Computed values

rhombohedral V₃Mo₂N₅ (space group #166) by PBEsol → average DOS within approximately ±0.2 eV of the Fermi level 0.723 states/eV per atom
cubic MoCo₂ (space group #227), +0.75% axial strain in the [001] direction by PBEsol → average DOS within approximately ±0.2 eV of the Fermi level 1.651 states/eV per atom, spin polarisation of the electronic states near the Fermi level -21.51 %, max. atomic spin moment ms 0.610 Bohr magnetons, E_strain 0.637 meV per atom, uniaxial stress σ (positive in tension) 2.400 GPa
monoclinic IrRhCo₂ (space group #8), ε = +2% along [010], all other strain components zero by WC → average DOS within approximately ±0.2 eV of the Fermi level 1.462 states/eV per atom, Fermi velocity averaged over the Fermi surface 3.004 10⁵ m/s, spin polarisation of the electronic states near the Fermi level -7.15 %, max. atomic spin moment ms 1.292 Bohr magnetons
CaBAs (space group C2/m), -3.6% biaxial strain in the (001) plane, other dimensions held by PBEsol → average DOS within approximately ±0.2 eV of the Fermi level 0.692 states/eV per atom, E_strain 22.57 meV per atom, direction-averaged in-plane stress σip (positive for tension) -4.997 GPa
trigonal FePtNi (space group #156), +2% equibiaxial strain in (0001) by PBEsol → average DOS within approximately ±0.2 eV of the Fermi level 0.913 states/eV per atom, Fermi velocity averaged over the Fermi surface 3.816 10⁵ m/s, spin polarisation of the electronic states near the Fermi level -59.38 %, max. atomic spin moment ms 2.847 Bohr magnetons, E_strain 12.94 meV per atom, direction-averaged in-plane stress σip (positive for tension) 8.313 GPa
monoclinic Ta₂TiVC₄ (space group #10) by PBEsol → average DOS within approximately ±0.2 eV of the Fermi level 0.398 states/eV per atom
trigonal CuZnSSe (space group #156), +2% (10-10) biaxial strain, out-of-plane dimension fixed by PBEsol → average DOS within approximately ±0.2 eV of the Fermi level 0.506 states/eV per atom, Fermi velocity averaged over the Fermi surface 3.706 10⁵ m/s
hexagonal MoSiC₂ (space group #186) by PBEsol → average DOS within approximately ±0.2 eV of the Fermi level 0.351 states/eV per atom
rhombohedral BiRuO₃ (space group #161), +2% equibiaxial strain in (11-20) by PBE → average DOS within approximately ±0.2 eV of the Fermi level 0.668 states/eV per atom
ScMoC2 (space group P63/mmc), on the lattice of ScCrC2 by PBEsol → average DOS within approximately ±0.2 eV of the Fermi level 0.409 states/eV per atom
KCu4As2 (space group R-3m), -1.5% biaxial strain in the (0001) plane by PBEsol → average DOS within approximately ±0.2 eV of the Fermi level 0.267 states/eV per atom
β′-AgZn (space group Pm-3m), -1% uniaxial strain along [111] by LDA → average DOS within approximately ±0.2 eV of the Fermi level 0.236 states/eV per atom, Fermi velocity averaged over the Fermi surface 14.77 10⁵ m/s, E_strain 0.714 meV per atom, uniaxial stress σ (positive in tension) -1.611 GPa
hexagonal CoTe (space group #194), lattice parameters set to CrTe values by LDA → average DOS within approximately ±0.2 eV of the Fermi level 2.118 states/eV per atom, Fermi velocity averaged over the Fermi surface 1.758 10⁵ m/s, spin polarisation of the electronic states near the Fermi level -55.67 %, max. atomic spin moment ms 1.240 Bohr magnetons
hexagonal TiS (space group #194), +1.5% equibiaxial strain in (0001) by LDA → average DOS within approximately ±0.2 eV of the Fermi level 0.648 states/eV per atom, Fermi velocity averaged over the Fermi surface 2.811 10⁵ m/s, E_strain 5.046 meV per atom, direction-averaged in-plane stress σip (positive for tension) 3.606 GPa
orthorhombic MoAg (space group #65), ε = +2.4% along [100], all other strain components zero by PBEsol → average DOS within approximately ±0.2 eV of the Fermi level 0.684 states/eV per atom, Fermi velocity averaged over the Fermi surface 5.759 10⁵ m/s, E_strain 6.391 meV per atom, uniaxial stress σ (positive in tension) 5.187 GPa
rhombohedral NbTe₂ (space group #160), lattice parameters set to MoTe₂ values by rVV10 → average DOS within approximately ±0.2 eV of the Fermi level 1.069 states/eV per atom, Fermi velocity averaged over the Fermi surface 2.099 10⁵ m/s